Computed values

Q: What does PBE0-D3(BJ) give for the gas-phase reaction SnCl3(dmae) → SnCl3 + dmae (dmae: 2-dimethylaminoethoxo)?
A: The initial-state Sn-O bond length for the ligand that is lost is 1.973 Å, the initial-state Sn-N bond length for the ligand that is lost is 2.382 Å, the total Mayer-Wiberg bond order to the leaving ligand is 0.99, the Bader charge of the leaving ligand in the reactant is -0.47 e and the electronic bond dissociation energy without fragment relaxation is 393 kJ mol⁻¹.